Computed values

r²SCAN predicts that ZnC4H4Se3S [P1] has a mean electronic relative permittivity of 3.900 and a long-wavelength refractive index (mean over directions) of 1.975. HLE16 gives molybdenum(VI) oxide (MoO3) [P6_3] (-1.2% biaxial strain in the (10-10) plane) a mean electronic relative permittivity of 5.962 and a long-wavelength refractive index (mean over directions) of 2.442. As measured, unstrained MoO3 (Pnma) has an electronic permittivity of 5.31 and a refractive index of 2.3. r²SCAN predicts that RbTaO3 [Pm-3m] (on the lattice of KTaO3) has a mean electronic relative permittivity of 5.104, a long-wavelength refractive index (mean over directions) of 2.259 and a birefringence (extraordinary less ordinary index) of 0.000. r²SCAN predicts that BaScAgS2Se [Cmcm] has a mean electronic relative permittivity of 6.822 and a long-wavelength refractive index (mean over directions) of 2.612. r2SCAN+D3(BJ)-ATM predicts that STO (SrTiO3) [R-3] has a mean electronic relative permittivity of 4.303, a long-wavelength refractive index (mean over directions) of 2.074 and a birefringence (extraordinary less ordinary index) of -0.199. Measurements on SrTiO3 (Pm-3m) find a refractive index of 2.409 (single crystal, at 589 nm, Verneuil boule). Measurements on SrTiO3 (perovskite, Pm-3m) find an electronic permittivity of 5.2. Measurements on SrTiO3 (phase not stated) find a size of the birefringence of 0.0024 (single crystal, fully 18O-substituted, approximate low-temperature maximum, under 1.40 kV/cm along [110], rotating analyzer). GGA-PBEsol gives BeMg3S4 [P-43m] a mean electronic relative permittivity of 4.460, a long-wavelength refractive index (mean over directions) of 2.112 and a birefringence (extraordinary less ordinary index) of 0.000. GGA-PBEsol predicts that ordered In0.5Al0.5Se [P-1] (remark: doubtful) has a mean electronic relative permittivity of 10.74 and a long-wavelength refractive index (mean over directions) of 3.278. AK13 predicts that Na2LiS3 [Cm] has a mean electronic relative permittivity of 2.980 and a long-wavelength refractive index (mean over directions) of 1.726.